Simulation summary

r2SCAN+rVV10 predicts that NaTaO3 perovskite ((111) film at -2% biaxial strain, space group P21/c) (remark: not checked against measurements) has an effective co-ordination number of tantalum of 6, a largest tantalum shift from the ideal position of 0.00 Å and a largest oxygen shift from the ideal position of 0.46 Å.